Computed values

We ran r2SCAN meta-GGA on RbAgRuF6 (space group P312) and found that its mean Bader basin volume (Rb) is 27.8 Å³, its mean Bader basin volume (Ag) is 21.6 Å³, its mean Bader basin volume (Ru) is 10.7 Å³ and its mean Bader basin volume (F) is 16.5 Å³.